Simulation summary

When the P_Ge-Fᵢ complex in zincblende Si₀.₅Ge₀.₅ (F4̄3m, #216) (an ordered alloy, charge 0, atom: Si with 1 F at 1.77 Å and 3 Ge at 2.41 Å, 1.8 Å from the defect) is calculated with r2SCAN ΔSCF (remark: such values missed their lab check; one k-point can split like atoms by about 0.3 eV; the frozen core may make Si's shifts 10 to 20% too large), the Si 2p binding energy shift with respect to the pristine bulk is 0.66 eV, the initial-state term of ΔEB(Si 2p) (defective minus perfect crystal) is 0.51 eV and the ΔEB(Si 2p) due to final-state effects (vs. the pristine host) is 0.15 eV. When a Si atom (bonded to 1 H at 1.50 Å and 4 O at 1.69 to 1.74 Å; bonded to the added H; 5.1 Å into the amorphous SiO2 from the interface at the C face (000-1) of 4H-SiC) at interstitial H (charge -1; 4.7 Å into the amorphous SiO2 from the interface at the C face (000-1) of 4H-SiC) in a stack of SiO2 on the polar faces of 4H-SiC is calculated with HSE06 ΔSCF (remark: atoms' shifts narrowly missed their lab check; one small model of the interface; the frozen core made Si's shifts 12% too large in test molecules; includes this model's interface dipole), the Si 2p binding energy shift with respect to the average in the interior of defect-free 4H-SiC is 0.36 eV. When the Ge_Si-V_Si complex in c-silicon (charge +2, atom: Si with 3 Si at 2.35 to 2.38 Å and 1 Ge at 2.41 Å, 2.4 Å from the defect) is calculated with HSE06 ΔSCF on r2SCAN geometries (remark: such values missed their lab check; one k-point can split like atoms by about 0.3 eV; the frozen core may make Si's shifts 10 to 20% too large), the Si 2p binding energy shift with respect to the pristine bulk is 0.55 eV. When a Si atom (bonded to 3 O at 1.60 to 1.65 Å and 1 Si at 2.58 Å; 1.4 Å from the defect's centre; 3.3 Å into the amorphous SiO2 from the interface) at an O vacancy (charge 0; 3.1 Å into the amorphous SiO2 from the interface) in a stack of all-amorphous HfO₂-on-SiO₂ stack is calculated with r2SCAN ΔSCF on HSE06 geometries (remark: atoms' shifts narrowly missed their lab check; one small model of the interface; the frozen core made Si's shifts 12% too large in test molecules), the ΔEB(Si 2p) referenced to the average line position inside the a-SiO₂ layer without the defect is -0.44 eV.